Calculated properties

When the (101) surface of α″-Fe8N (4.1 Å slab) is calculated with MACE-MPA-0 (machine-learned potential), the surface energy is 2.39 J m⁻².

We ran HSE06 on the (110) surface of tetragonal Rh3NbTi2 in P4/mmm (4.1 Å slab) (remark: doubtful: it includes the strain energy of another functional's geometry) and found that its surface energy is 2.13 J m⁻².

When the (110) surface of TaCoAl2 in P4/mmm (6.0 Å film) is calculated with HSE06 (remark: doubtful: it includes the strain energy of another functional's geometry), the surface energy is 1.87 J m⁻².

When the (001) surface of Pd3AuCu in C2/c (6.7 Å film) is calculated with SevenNet-0 (machine-learned potential), the surface energy is 1.23 J m⁻².

When the (110) surface of ScNi2Ga in Fm-3m (10.5 Å film) is calculated with HSE06 (remark: doubtful: it includes the strain energy of another functional's geometry), the surface energy is 1.46 J m⁻².

We ran HSE06 on the (010) surface of orthorhombic Au2CsP in Cmcm (14.4 Å slab) and found that its surface energy is 0.15 J m⁻².

When the (110) surface of monoclinic ReTl2Cl2Br4 in C2/m (23.0 Å slab) is calculated with r2SCAN (remark: not the ground state), the surface energy is 0.07 J m⁻².

When the (100) surface of tetragonal Co2La3Si2N3 in I4/mmm (7.5 Å slab) is calculated with HSE06 (remark: doubtful: it includes the strain energy of another functional's geometry), the surface energy is 1.64 J m⁻².

When the (010) surface of CdZn4S2Te3 in Cm (8.3 Å film) is calculated with r2SCAN, the surface energy is 0.32 J m⁻².

When the (100) surface of tetragonal PbSe2 in I4/mcm (9.6 Å slab) is calculated with HISS+SOC (remark: doubtful: it includes the strain energy of another functional's geometry), the surface energy is 0.35 J m⁻².

We ran optB88-vdW on the (101) surface of tetragonal PbAgSeF in P4/nmm (11.2 Å slab) (remark: doubtful: it includes the strain energy of another functional's geometry) and found that its surface energy is 0.68 J m⁻².

When the (010) surface of orthorhombic Al5Zn2Sr in Immm (14.6 Å slab) is calculated with vdW-DF3-opt2 (remark: doubtful: it includes the strain energy of another functional's geometry), the surface energy is 0.97 J m⁻².

We ran PET-OMat-S (machine-learned potential) on the (001) surface of cubic FeYF6 in Fm-3m (8.2 Å slab) and found that its surface energy is 0.51 J m⁻².

When the (110) surface of monoclinic La3NTeSe in P21/m (11.4 Å slab) is calculated with LDA (remark: doubtful: it includes the strain energy of another functional's geometry), the surface energy is 0.82 J m⁻².

We ran EAM (force field) on the (11-20) surface of trigonal Pd7Pt2 in P-31m (9.5 Å slab) and found that its surface energy is 1.90 J m⁻².

When the (10-10) surface of trigonal Sn2TaTi3 in P-3m1 (4.0 Å slab) is calculated with r2SCAN+SOC (remark: doubtful: it includes the strain energy of another functional's geometry), the surface energy is 1.76 J m⁻².

We ran PET-MAD-S 1.6 (machine-learned potential) on the (110) surface of Ta3Au in P4/mmm (7.1 Å film) and found that its surface energy is 2.26 J m⁻².

When the (100) surface of monoclinic In3Ti4Hf2 in C2/m (6.9 Å slab) is calculated with r2SCAN, the surface energy is 1.75 J m⁻².

When the (001) surface of orthorhombic NiVGe in Pnma (14.0 Å slab) is calculated with PBEsol, the surface energy is 2.35 J m⁻².

When the (001) surface of tetragonal LaCaSe2 in I41/amd (8.9 Å slab) is calculated with r2SCAN+SOC (remark: doubtful: it includes the strain energy of another functional's geometry), the surface energy is 0.50 J m⁻².

We ran r2SCAN+SOC on the (110) surface of cubic CuRuYLa in F-43m (9.8 Å slab) (remark: doubtful: it includes the strain energy of another functional's geometry) and found that its surface energy is 0.96 J m⁻².

We ran PBEsol on the (10-10) surface of MnAl5 in P6322 (8.2 Å film) (remark: doubtful) and found that its surface energy is 1.70 J m⁻².

When the (111) surface of Cu3Au-type Mn3Sb (4.3 Å slab) is calculated with rev-vdW-DF2 (remark: doubtful: it includes the strain energy of another functional's geometry), the surface energy is 1.19 J m⁻².

When the (100) surface of tetragonal Al3AsSb2 in I-4m2 (10.6 Å slab) is calculated with HISS (remark: doubtful: it includes the strain energy of another functional's geometry), the surface energy is 0.72 J m⁻².